r²SCAN gives atomic Rh incorporated interstitially in silicon-rich a-SiN:H ([H] = 13 at.%) (charge state -1, averaged over the lowest-energy site in each cell) (remark: the glass is a bond-switching model) a total magnetisation of 0.0 Bohr magnetons.
HSE06 predicts that substitutional C at the Si site near the interface between SiO2 and the polar faces of 4H-SiC (C-face (000-1) 4H-SiC/a-SiO2 interface 2, site 2.3 Å into the SiO2, bonded to 4 O) (remark: one site in one model; involves a charge that breaks a bond of the interface's own) has a spin-only total magnetic moment of the supercell, charge state -1 of 1 Bohr magnetons, a closest-neighbor bond length of the C atom, to O, charge state -1 of 1.375 Å, an intrinsic atomic orbital charge, C atom, q = -1 of 0.81 e and a maximum Hirshfeld spin moment on a single atom (C), charge state -1 of 0.58 Bohr magnetons.
r²SCAN predicts that an extra Sr atom in hydrogenated amorphous silicon, with 10% H (charge +2, mean over cells' lowest sites) (remark: a learned potential made the glass) has a total magnetisation of 0.0 Bohr magnetons.
HSE06 gives a vacant oxygen site near the boundary between amorphous Al2O3 and the (-201) face of β-phase Ga2O3 (within a-Al2O3, 3.4 Å beyond interface 1, first shell of 3 Al) (remark: one site in one model) a spin-only total magnetic moment of the supercell, charge state +2 of 0.00 Bohr magnetons and a closest Al–Al distance across the vacancy at charge +2 of 3.46 Å.
HSE06 predicts that O interstitial near the amorphous HfO2/amorphous In2O3 interface (at a depth of 0.3 Å in amorphous HfO2 from interface 2, bonded to 1 Hf + 2 O for q = +2 and to 3 Hf for q = -2) (remark: one site in one model) has a spin-only total magnetic moment of the supercell, charge state 0 of 0.00 Bohr magnetons, a shortest bond length of the O atom, to O, charge state 0 of 1.435 Å and an intrinsic atomic orbital charge, O atom, q = 0 of -0.43 e.
HSE06 predicts that Ga_Al near the Al2O3/Al0.25Ga0.75N(0001) interface (N-face (000-1) Al0.25Ga0.75N/a-Al2O3 interface 2, site 1.2 Å into the Al2O3, bonded to 1 N + 4 O) (remark: one site in one model) has a spin-only total magnetic moment of the supercell, charge state +1 of 1 Bohr magnetons, a closest-neighbor bond length of the Ga atom, to O, charge state +1 of 1.839 Å, an intrinsic atomic orbital charge, Ga atom, q = +1 of 1.16 e and a maximum Hirshfeld spin moment on a single atom (N), charge state +1 of 0.72 Bohr magnetons.
HSE06 predicts that V_Ga near the interface of Al2O3 on Ga-terminated GaAs(001) (0.8 Å deep in GaAs, measured from interface 1 (upper cation-terminated (001) face of GaAs against Al2O3), 2 As + 2 O neighbours) (remark: one site in one model) has a spin-only total magnetic moment of the supercell, charge state -1 of 0.00 Bohr magnetons and a shortest interatomic distance across the vacant site, O-As, for charge state q = -1 of 1.80 Å.
HSE06+D3(BJ) gives a vacant O site near the amorphous HfO2/monolayer WSe2 interface (within a-HfO2, 5.2 Å beyond interface 1, first shell of 4 Hf) (remark: one site in one model) a spin-only total magnetic moment of the supercell, charge state +1 of 1 Bohr magnetons, a closest Hf–Hf distance across the vacancy at charge +1 of 3.35 Å and a maximum Hirshfeld spin moment on a single atom (Hf), charge state +1 of 0.26 Bohr magnetons.
HSE06 predicts that O on N's site with added H near the interface of Al2O3 on GaN(0001) (distance from interface 1 4.1 Å, within GaN, (0001) Ga-face in contact with Al2O3) (remark: one site in one model) has a spin-only total magnetic moment of the supercell, charge state +1 of 1 Bohr magnetons and a maximum Hirshfeld spin moment on a single atom (Ga), charge state +1 of 0.28 Bohr magnetons.
HSE06 predicts that N on O's site near the interface of amorphous HfO2 on amorphous InGaZn4O7 (1.9 Å into the amorphous InGaZn4O7 from interface 2, at a site bonded to 1 Ga + 1 In + 2 Zn) (remark: one site in one model) has a spin-only total magnetic moment of the supercell, charge state +4 of 1 Bohr magnetons, a closest-neighbor bond length of the N atom, to O, charge state +4 of 1.271 Å, an intrinsic atomic orbital charge, N atom, q = +4 of 0.13 e and a maximum Hirshfeld spin moment on a single atom (N), charge state +4 of 0.55 Bohr magnetons.
HSE06 gives P on In's site near the interface of Al2O3 on In-terminated InP(001) (0.4 Å into the InP from interface 1, the upper cation-terminated (001) face of InP against Al2O3, at a site bonded to 3 O + 2 P) (remark: one site in one model) a spin-only total magnetic moment of the supercell, charge state -1 of 1 Bohr magnetons, a closest-neighbor bond length of the P atom, to O, charge state -1 of 1.666 Å, an intrinsic atomic orbital charge, P atom, q = -1 of 0.56 e and a maximum Hirshfeld spin moment on a single atom (P), charge state -1 of 0.59 Bohr magnetons.
HSE06 predicts that an unbroken Si–Si bond near the interface of SiO2 with relaxed Si0.75Ge0.25(001) (in the Si0.75Ge0.25, 0.7 Å away from interface 2, site bonded to 1 oxygen and 3 silicon atoms) (remark: one site in one model) has a spin-only total magnetic moment of the supercell, charge state 0 of 0.00 Bohr magnetons and a shortest distance across the site, Si-Si (charge state 0) of 2.44 Å.